DFT results

[SevenNet-l3i5 (machine-learned potential)] tetragonal Co6BSnPb (P4/nmm): shear modulus (Hill average) = 46.79 GPa, Young's modulus (Hill average) = 127.0 GPa, highest zone-centre vibration of the computed cell = 652.6 cm⁻¹, energy relative to the F-43m order = 1.813 meV/atom, Poisson's ratio (Hill average) = 0.357, longitudinal speed of sound in a polycrystal = 4.519 km/s
[PET-OMat-S (machine-learned potential)] hexagonal NiTi6S2 (P-62m): shear modulus (Hill average) = 78.02 GPa, Young's modulus (Hill average) = 198.1 GPa, elastic constant C11 = 251.2 GPa, elastic constant C12 = 92.02 GPa, elastic constant C13 = 94.13 GPa, elastic constant C33 = 227.8 GPa